compound & system & functional & remark & ¹⁷O quadrupole coupling constant (C_Q) [MHz] & electric field gradient asymmetry parameter \\
\hline
amorphous InGaZnO4 & O atom (bonded to 1 In, 1 Ga and 2 Zn; 2.77 Å from the defect) at an O vacancy holding one H (charge +1; as H on metal; the missing O was bonded to 1 In, 1 Ga and 2 Zn; nearest metals Ga at 1.9 Å, In at 2.3 Å, Zn at 2.6 Å, Zn at 3.1 Å and In at 3.6 Å) & r2SCAN & such values missed their lab check; a learned potential made the glass; includes a lasting rearrangement of the glass & -2.61 & 0.80 \\